At the ωB97M-V/SMD//B3LYP-D4 with no outer waters level, the aqueous conversion of [Ir(C2H7NO)(H2O)4]³⁺ (octahedral, singlet, ligand bound by 1 alcohol OH and 1 amine N, protonated at coordinated alcohol O) to [Ir(C2H7NO)(H2O)5]³⁺ (octahedral, singlet, ligand bound by 1 amine N, protonated at alcohol O) (balanced by liquid water; ligand, in any protonation state: ethanolamine) (remark: not checked against measurements) shows a Gibbs energy change under standard-state conditions at 25 °C of 16.4 kJ/mol.
At the PBEsol on HSE06 geometries level, a V_Ge-P_Ge pair in Ge (at the measured lattice, charge -2, spin 1/2, about Cs symmetry, nucleus: Ge with 4 Ge at 2.46 to 2.51 Å, 4.43 Å from the atom with the most spin, mean of 2 alike) (remark: probably depends on the cell's size; sensitive to the k-mesh) shows an integrated spin magnetization in the atom's Voronoi volume of 0.014 electrons.
According to r²SCAN-D4/SMD//B3LYP-D4, Ge–O bond breaking by H₃PO₄(aq) in the oxide of SiGe modeled as a Ge(OH)₃-OSiH₃ cluster (extra explicit waters: 4, etchant: 1 M, mechanism: associative) (remark: this method missed its lab check) has a Gibbs energy of activation at 25 °C taken as the largest increase from the reactants or any preceding minimum of 38.9 kJ/mol and a log10 of the reaction rate per bond in 1/s from the Eyring equation at 25 °C with 1 M etchant of 6.0.
At the r²SCAN+rVV10 level, MoO₂Cl₂ adsorbate on a hydroxylated monoclinic ZrO₂(001) surface with a bridging OH coverage of 7.5 per nm² (adsorbed without dissociation, 0.93/nm²) (remark: partly dissociated, with a bond stretched by over 18%; distant slab atoms move, so it may depend on the cell's size) shows a shortest Cl_ads–Zr_surf bond distance of 2.67 Å, a shortest Mo_ads–O_surf bond distance of 1.94 Å, a shortest O_ads–Zr_surf bond distance of 2.32 Å, a largest Δd(Mo-Cl) on adsorption of 0.447 Å and a largest Δd(Mo-O) on adsorption of 0.072 Å.
At the ωB97M-V//r²SCAN+rVV10 level, Si2Cl6 adsorbed on hydroxylated monoclinic HfO2(-111), with 2.3 terminal OH, 2.3 bridging OH and 2.3 H2O per nm² (coverage 0.76 per nm², reacted: split into Si2Cl4 (on O) and 2 × Cl (on Hf), 2 Si-Cl bonds opened) (remark: not checked against measurements; other products may be lower) shows a ΔE_ads, reactive, from the gas phase (exothermic < 0) of -2.82 eV.
At the dielectric-dependent r²SCAN hybrid on r²SCAN geometries level, O substituting for As at the Ga core of the Lomer edge dislocation in GaAs (F-43m) (Burgers vector 1/2⟨110⟩, line along ⟨110⟩, glide plane (001), core structure: 5/7 ring, one defect per 16.0 Å of line) (remark: the same calculation in r2SCAN missed its lab check in Si; includes the potential of a charged line, which depends on the cell; the crystal between the cell's cores is strongly sheared) shows an Eb to the dislocation (q = +1, Eb > 0 attractive) of 1.90 eV.
At the r²SCAN+rVV10 level, the reaction N-W(NtBu)2(NMe2)* + NH3 + NH3 → N-W(NtBu)2(NH2)* + HNMe2 + NH3 (co-reactant's ligand exchange; following N-H* + W(NtBu)2(NMe2)2 → N-W(NtBu)2(NMe2)* + HNMe2; the grafted W is bonded to one NH of the surface) on β-Si₃N₄(0001) terminated with 6.0 NH₂ and 6.0 NH groups per nm² (periodic cell with a 1.50 nm² cross section) (remark: this method missed its lab check on barriers; a higher saddle may lie on the way) shows an activation energy Ea measured from the adsorbed state of 1.83 eV, a barrier height measured from the separated reactants of 1.07 eV and a reverse activation barrier Ea,r with respect to the adsorbed products of 0.83 eV.
At the r²SCAN level, an In atom (with a share of the trapped electrons; neighbours O at 2.14, 2.15 and 2.35 Å; nearest metal Zn at 2.71 Å; 3.26 Å from the defect) at interstitial H (charge -1; as a hydroxyl; nearest metals Ga at 2.3 Å, Zn at 2.4 Å, In at 2.9 Å, Zn at 3.1 Å and In at 3.3 Å) in amorphous In-Ga-Zn oxide (In:Ga:Zn = 2:1:2) (remark: not checked against measurements; a learned potential made the glass; the structure isn't a minimum in HSE06; metals trap two of the electrons, and in HSE06 such forms are almost never as stable as charge +1; includes a lasting rearrangement of the glass; without the cell's charged background, about 0.2 eV higher per unit of positive charge; with the core hole its sign may differ) shows an initial-state In 1s binding energy relative to the average for indium in the defect-free film of 0.26 eV and an initial-state indium 1s core-electron binding energy minus that of the same atom without the defect of 0.99 eV.
At the PBEsol ΔSCF on r²SCAN+rVV10 geometries level, a C atom (in CH3; bonded to 3 H, and to 2 Cu of the surface) of the adsorbed product of the step AlMe3 → AlMe2* + Me* on adsorbate-free Cu(100) (adsorbed at a surface density of 0.99 × 10¹⁴ per cm²) (remark: its lab check passed, but had no case like this; the product may have lower forms) shows a C 1s core-level binding energy relative to EF (calibrated against one experimental peak) of 283.43 eV.
According to ωB97M-V//r²SCAN+rVV10 with a CCSD(T) cluster correction, the etch step (*O)SiF3 + HF(g) + NH3(g) → *OH + NH3(g) + SiF4(g) (HF breaking the last Si-O back bond, with NH3 as the proton's relay; once the site has reacted with 2 HF) on a-SiO₂ surface, OH coverage 4.1 nm⁻² (bonded neighbors of one Si in the initial state: F (1.57 Å), F (1.57 Å), F (1.57 Å), O (1.59 Å), lateral cell area 1.45 nm²) (remark: r2SCAN+rVV10 missed its lab check on barriers; a higher saddle may lie on the way; a lower path may exist; one patch of a glass that a learned potential made; one site of one small amorphous model; the saddle covers only a later part of the step; the saddle covers only part of the step; the saddle may be that of another motion; the surface is metastable, as it has a lower form) has a reverse barrier height referenced to the adsorbed products of 0.16 eV.
According to r²SCAN+rVV10, BaTiO₃ (perovskite, 8 f.u.) with 1 La-for-Ba and 1 Li-for-Ba substitutions (most favorable arrangement found, cell and ions relaxed, space group P4mm, referred to pseudo-cubic axes a ≤ b ≤ c) (remark: not checked against measurements; the cell is polar, so this may be a frozen ferroelectric's response; includes local shifts around the defects) has a formal-charge ionic polarization of 27.9 μC cm⁻².
At the LAK on r²SCAN geometries level, an O atom (bonded to 3 Ga at 1.86 to 1.98 Å) in amorphous Ga2O3 (defect-free, quenched sample 5) (remark: such values missed their lab check; a learned potential made the glass) shows an oxygen-17 quadrupolar coupling C_Q of 5.01 MHz.
At the RPBE on r²SCAN geometries level, Beᵢ migration in V₂N (P-31m) (remark: not checked against measurements) shows a migration barrier within the (001) plane of 1.72 eV, a migration barrier in all three dimensions of 2.08 eV and a formation energy of the highest transition state for Be migration, referenced to bulk Be of 4.24 eV.
According to DD-PBE0 on HSE06 geometries, a Ti_Al-Sc_Al pair in AlN (charge 0, spin 1/2, about Cs symmetry, nucleus: Al with 4 N at 1.87 to 1.90 Å, 3.16 Å from the atom with the most spin, mean of 2 alike) has a ²⁷Al nuclear quadrupole coupling constant (NQCC) of 1.78 MHz and an integrated spin magnetization in the atom's Voronoi volume of 0.004 electrons.
According to TASK, an O vacancy with added 2 H near the interface of SiO2 on the polar faces of 4H-SiC (model 3) (depth 0.8 Å from interface 1 into amorphous SiO₂, 4H-SiC Si face (0001)) (remark: one site in one model; shallow levels aren't counted) has a lowest-formation-energy charge state with the Fermi level at the valence band edge of 4H-SiC of 2 e and a thermodynamically stable charge state with the Fermi level at the 4H-SiC CBM of 0.00 e.
According to r²SCAN+rVV10//rev-vdW-DF2, (CH₃)₃CN-precovered Mo(321) (3.0 (CH₃)₃CN per nm²) with adsorbed H₂ (simulation cell of 1.67 nm² in the surface plane) (remark: the same calculation in rev-vdW-DF2 missed its lab check on clean surfaces; the layer rearranges into a higher form than its reference, and a lower one may exist; an adsorbed state may be short-lived; it may split as it lands; the layer has a lower arrangement that the search missed; the search may have missed a lower arrangement of the layer; the clean surface's cell may differ in width) has an adsorption energy difference from the bare surface (positive if weaker) of 0.29 eV.